When TS2 of HCl-mediated Zr-N bond scission in aqueous solution for the Zr(OH)<sub>3</sub>-NHZr(OH)<sub>3</sub> cluster (oxidised Zr nitride surface model) (3 further explicit waters, etchant at 1 mol/L, its parts already together, a path on which the metal first binds the new group; at this point: Zr-N breaks) is calculated with ωB97M-V/SMD//B3LYP-D4, the WBI of the Zr–N bond to the leaving group is 0.04, the q<sub>IAO</sub>(central Zr) is 1.68 e and the IAO charge on the leaving N is -0.95 e.